Computed values

Compound; Space group; Case; Theory; Remark; Result; experiment
rhombohedral Sn4S7Se; R3m; -; DFT-PBEsol; doubtful; "average high-frequency dielectric constant 7.694; average κL at 300 K 5.457 W/mK; κ_lat ⊥ c at 300 K 5.344 W/mK; c-axis lattice thermal conductivity at 300 K 5.683 W/mK; directionally averaged lattice thermal conductivity at 300 K without isotope scattering 5.539 W/mK; zero-frequency electronic refractive index (directional average) 2.774"; -
tetragonal Ba2RuRhSi2; P-4m2; -; DFT-HSE06; doubtful: it relaxed to a cell whose proportions differ from the given one's by over 8%; minimum optical phonon frequency ω_min at the Γ point (imaginary modes negative) 62.56 1/cm; -
Ni2SiO4; Fd-3m; -1.5% biaxial strain in the (111) plane; LDA+U; -; computed bandgap energy 2.9 eV; -
NiAs-type barium oxide; P63/mmc; under uniaxial strain of +2.4% in the [1-100] direction; DFT-PBEsol; -; "minimum optical phonon frequency ω_min at the Γ point (imaginary modes negative) 80.18 1/cm; average high-frequency dielectric constant 4.653; zero-frequency electronic refractive index (directional average) 2.157"; unstrained BaO (Fm-3m): electronic permittivity 4 (square of refractive index), refractive index 1.98 (at 589.3 nm, 293 K)
tetragonal Zr5Hg; P4/mmm; at the lattice parameters of Zr5Zn; HISS; -; N(E) within ~0.2 eV of EF 1.034 states/eV per atom; -
triclinic In2GaAuO6; P-1; -; DFT-r2SCAN; -; enthalpy of formation -1.4 eV/atom; -
NbMoSi4; C2/m; -; PET-OMAD-S (machine-learned potential); -; average volume per atom 14 Å3/atom; -
rhombohedral CaCuF6; R-3; +1.6% equibiaxial strain in (0001); DFT-r2SCAN; -; "spin polarisation of the electronic states near the Fermi level 100 %; maximum site-projected spin moment 0.655 μB; E_strained − E_unstrained 0.821 meV atom⁻¹; half-trace of the in-plane stress tensor (compression negative) 0.475 GPa"; -
tetragonal YPt3P; P4mm; -1% equibiaxial strain in (001); HSEsol; -; minimum optical phonon frequency ω_min at the Γ point (imaginary modes negative) 83.41 1/cm; -
ZrNbN2; Pmma; on the lattice of TaNbN2; SCAN; -; N(E) within ~0.2 eV of EF 0.367 states/eV per atom; -
monoclinic CaZn2Ga2N4; Cm; -; DFT-r2SCAN; -; "density 5.547 g/cm3; average nearest-neighbor distance 2.010 Å; cell length a 11.39 Å; cell length b 3.235 Å; lattice constant c 8.134 Å; β angle of the conventional unit cell 133.0 °"; -
GaAl3PAs3; Amm2; +3% biaxial strain in the (001) plane; DFT-PBEsol; -; computed bandgap energy 0.8 eV; -
BaSrMgAs2; Cmc21; at 1.5 GPa; DFT-PBEsol; -; computed bandgap energy 0.8 eV; -
trigonal Zr4S3SeTe4; P3m1; at the lattice parameters of Sn4S3SeTe4; r²SCAN+rVV10; doubtful: the gap is so narrow that the bands may be crossed or inverted; computed bandgap energy 0.1 eV; -
orthorhombic Ag2ZnSn; Cmmm; -; revTPSS; doubtful: it includes the strain energy of another functional's geometry; enthalpy of formation 0.0 eV/atom; -
rhombohedral CdAlPS; R3m; -; DFT-HSE06; -; computed bandgap energy 2.8 eV; -
monoclinic Rb2NaInI4; P2/m; -; WC; -; average volume per atom 42 Å3/atom; -
hexagonal titanium monoselenide; P63/mmc; under uniaxial strain of +1% in the [0001] direction; DFT-r2SCAN; without LO-TO splitting; ω_max(Γ) 260 1/cm; -
W2C; Pnnm; -; optB88-vdW; -; N(E) within ~0.2 eV of EF 0.522 states/eV per atom; -
tetragonal Sr2CaBN3; P4/mmm; -; r²SCAN+D3(BJ); -; computed minimum direct energy gap 1.220 eV; -
triclinic PtO2F2; P-1; -; rVV10; -; conduction-band effective mass 1.92 m₀; -
Sn7PbO12; P1; -; mBEEF; doubtful: it includes the strain energy of another functional's geometry; enthalpy of formation -1.4 eV/atom; -
tetragonal TiRhAg2; I4/mmm; -; rev-vdW-DF2; -; average volume per atom 16 Å3/atom; -
tetragonal Ca2SnSiAs4; I-4; -; DFT-r2SCAN; -; enthalpy of formation -0.7 eV/atom; -